Simulation summary

## La2PSe (R-3m)
r2SCAN+rVV10 results
stiffness coefficient c$_{11}$: 133 GPa
stiffness coefficient c$_{12}$: 40.5 GPa
stiffness coefficient c$_{13}$: 58.0 GPa
stiffness coefficient c$_{33}$: 112 GPa
stiffness coefficient c$_{44}$: 61.8 GPa
stiffness coefficient c$_{14}$: 24.1 GPa